Task: estimate the DD-RSH-CAM result for a vanadium atom occupying a magnesium lattice site in ordered Mg0.75Cd0.25Te (P-43m) (ordered phase of the alloy) (remark: this method missed its lab check on levels).
Answer: emission width at 300 K (electron capture at charge +1) 0.35 eV

Q: What does r2SCAN+rVV10 give for an orthorhombic (Pca2_1) Hf0.5Zr0.5O2(001) ferroelectric capacitor with Ta(110) electrodes at zero bias (single-domain ordered-alloy slab with 8 cation planes, bcc tantalum strained to fit it, atomically abrupt interfaces, polarization measured from the cubic fluorite structure) (remark: this method missed its lab check; includes any change in the interface's bonding)?
A: The change in the electron barrier on polarization switching (pointing away from the electrode minus toward it) is -0.59 eV and the effective screening length is -0.043 Å.